First-principles data

[DFT-r2SCAN] MgGa2SiN4 in No. 121, electron self-trapping (remark: no self-trapped carrier was found): stabilisation energy of the self-trapped state = 0.00 eV
[DFT-HSE06] cubic diamond (C), Si_C–Si_C: pairing energy for E_F at the VBM (isolated defects minus complex) = -2.60 eV, pairing energy for E_F at midgap (isolated defects minus complex) = -2.95 eV, pairing energy for E_F at the CBM (isolated defects minus complex) = -2.63 eV, pairing energy for neutral defects (isolated defects minus complex) = -2.95 eV
[DFT-r2SCAN] Sc6GeTe3Se2 in No. 12, (131) surface plane, Sc-terminated, with Sc4GeTe3Se2 beneath: surface energy γ = 0.52 J/m^2
[DFT-r2SCAN] YPd5As in No. 123, (001) surface plane, terminated by a half layer of As, with 2 Pd beneath: surface energy γ = 1.15 J/m^2
[r²SCAN with HSE06 band edges] ScGeSbO6 in No. 102, Mg_Sc (remark: further charges may be stable): 300 K emission peak width (FWHM) for capture of a CBM electron by the 0 charge state = 0.69 eV
[r²SCAN+rVV10 with HSE06 band edges] BaGeSiS4 in P21/m, F on S's site, site 4f at 0.29 0.5 0.59, in the growth that favours it most: ΔH_f (E_F = E_VBM + E_g/2) = 1.01 eV
[DFT-r2SCAN] GdAuIn in No. 189, (11-21) surface plane, terminated by 2 Au, with 2 Gd beneath: work function Φ = 3.54 eV
[DFT-r2SCAN] SrRh2P2 in No. 139, (103) surface plane, Rh-terminated, with P beneath: work function Φ = 3.93 eV
[r²SCAN+rVV10] C14H9CuNO5 in P21, (100) surface, ending in H (out of C3H3) over H (out of CH), 2 C (out of C3H2), H, CH2 (out of C3H2), N, C, C (out of CH), C3H2 (out of C3H3) and C: outward relaxation of surface H atoms relative to the slab center = 0.19 Å
[DFT-HSE06] Ba2ZnSb2 in Ibam, Ba vacancy: acceptor ionization energy (0/-) = 0.02 eV, (0/-) acceptor level below the conduction band = 0.78 eV, (-/2-) double acceptor level above the valence band = 0.07 eV, (-/2-) double acceptor level below the conduction band = 0.72 eV
[r²SCAN with HSE06 band edges] GaVO4 in No. 63, v_V, in the growth that favours it most (remark: further charges may be stable): E_f(q = -3, E_F = E_VBM) = 16.17 eV
[r²SCAN+rVV10 with HSE06 band edges] YScSe3 in C2/m, interstitial Sc (remark: further charges may be stable): N_unpaired (q = +3) = 0.00, N_unpaired (q = +2) = 1
[r²SCAN+rVV10] VS3 in No. 11, (102) surface plane, terminated by a half layer of S, with S, V, S, S, a half layer of S and S beneath: E_CBM − E_SS (lowest unoccupied surface state) = 0.39 eV, mean in-plane tensile surface stress = 0.2 N/m
[DFT-HSE06] Ba0.375Sr0.625Cu2O2 in I41/amd, random alloy: computed band gap including spin-orbit coupling = 2.89 eV
[r²SCAN+rVV10] Ba3GeO in No. 62, (100) surface plane, terminated by 2 Ba, with Ge beneath, from the bulk band edges: CBM depth below vacuum = 1.36 eV
[DFT-HSE06] In0.246Ga0.754P in F-43m, random alloy: computed band gap including spin-orbit coupling = 2.24 eV, computed smallest valence-to-conduction band separation at the same k-point = 2.35 eV, computed band-gap bowing = 0.12 eV
[DFT-r2SCAN] Sc3ZrO in No. 8, (100) surface plane, O-terminated, with Zr beneath and, on the other side, Sc3Zr-terminated, with O and Sc beneath: average surface energy of the two slab faces = 1.46 J/m^2, tensile surface stress averaged over both faces and all in-plane directions = 0.1 N/m
[DD-RSH-CAM] chalcopyrite CuGaS2, H_i: (+/-) transition level above the valence band = 1.76 eV, (+/-) transition level below the conduction band = 1.00 eV
[r²SCAN with HSE06 band edges] Ag2P3 in No. 12: p-type pinning energy E_pin(p) − E_VBM = -0.32 eV, E_C − E_F at the n-type dopability limit = -0.22 eV
[r²SCAN with HSE06 band edges] ordered Ge0.3125Si0.6875 in No. 8, V_Si, site 2a at 1.0 0 0.5: acceptor ionization energy (0/-) = 0.58 eV, (0/-) acceptor level below the conduction band = 0.47 eV, (-/2-) double acceptor level above the valence band = 0.92 eV, (-/2-) double acceptor level below the conduction band = 0.13 eV
[DFT-r2SCAN] Gd2AlGe2 in C2/c, (100) surface, ending in half a plane of Al over Ge: magnetic moment within the atomic spheres of the uppermost Gd atoms = 7.19 μB
[DFT-HSE06] MgV2O6 in No. 15, (110) surface plane, terminated by O (out of VO), with V (out of VO) and O beneath, from the bulk band edges: CBM depth below vacuum = 5.50 eV
[DFT-r2SCAN] RhSn4 in No. 152, (0001) surface plane, Sn-terminated, with Rh beneath: work function Φ = 4.41 eV
[DFT-r2SCAN] LiLa2SbO6 in P21/c, (010) surface, ending in O over O, from the bulk band edges: ionization potential (IP) = 6.65 eV